First-principles data

compound; symmetry; system; functional; remark; result
Al2ScPd3; P4/mmm, tetragonal; -; DFT (PBEsol); -; "(ρλ)_ab 8.602 10⁻¹⁶ Ω m²; ρ_0 × λ (∥ c) 19.52 10⁻¹⁶ Ω m²; Hill-averaged Poisson ratio 0.363"
Li2TlPO4; I-42m, tetragonal; -; LAK; -; theoretical E_g^dir 4.064 eV
InGaSSe; P63mc; -; rVV10; -; V/N 26.5 A^3/atom
RbTlSe; R3m, rhombohedral; -; r2SCAN meta-GGA; -; conduction-band effective mass 0.49 mₑ
Be2ZnCdSe4; Pc, monoclinic; -; r2SCAN+D3(BJ); doubtful: it includes the strain energy of another functional's geometry; ΔH_f -0.83 eV atom⁻¹
GaB2AlN3As; Pm, monoclinic; -; r2SCAN meta-GGA; -; "mass per unit volume 4.719 g/cm3; average nearest-neighbour interatomic distance 1.752 Å; lattice constant a 4.872 Å; unit cell dimension b 3.093 Å; c 5.493 Å; angle β between the conventional lattice vectors a and c 90.04 °"
Mg3ZnSi2O8; Cm; +3% uniaxial strain along [001]; RS-DDH; -; theoretical energy gap 6.68 eV
RaCaSe2; R-3m; -; SOGGA; -; conduction-band effective mass 0.39 mₑ